orthorhombic Ca3Au3Ga2 (space group Cmcm, No. 63) by r2SCAN => colour CIELAB (L*) 83, colour CIELAB (a*) -1, colour CIELAB (b*) 6, colour CIELAB (C*) 6